DFT results

* In3BiTe4 (Pmmn), Mg substituting for In (site 2 of 2), 1 in 12: DFT-HSE06 DOS near EF (about ±0.4 eV) 0.369 states/eV per atom
* CsRb3Cd2Sn2 (Pm), In substituting for Cd, 25% In: DFT-HSE06 calculated largest energy gap near the Fermi level 0.271 eV, calculated HOMO-LUMO gap 0.000 eV
* alpha-BiSeO3Cl, Al_Se, 1 in 4: DFT-r2SCAN substitutional energy -2.50 eV
* orthorhombic SrCo2GeN (Cmcm, #63): DFT-HSE06 (remark: doubtful: it includes the strain energy of another functional's geometry) formation energy from the elements -0.07 eV per atom
* orthorhombic CaYIr2Ga (Imm2, #44): PET-OMAD-S (machine-learned potential) G_Hill 42.72 GPa, modulus of elasticity (Hill average) 113.7 GPa, VRH Poisson's ratio 0.331, polycrystalline longitudinal sound velocity 4.149 km s⁻¹, transverse sound velocity vt of the polycrystalline aggregate 2.085 km s⁻¹, ΘD (elastic) 257.7 K
* SrIr2B2 (Fddd), Ga substituting for B, 1 in 12: PET-OMat-S (machine-learned potential) substitutional energy 0.76 eV
* monoclinic AgCdGaTe3 (Cm, #8), (010) surface, 6.7 Å film: DFT-r2SCAN E_vac − E_CBM 3.89 eV
* rhombohedral CaPd4Ga2Al (R-3m, #166), (10-10) surface, 6.2 Å film: DFT-r2SCAN mean nearest-neighbour distance 2.544 Å, z_max − z_min of the slab's atomic positions 6.134 Å, minimum nearest-neighbour distance 2.383 Å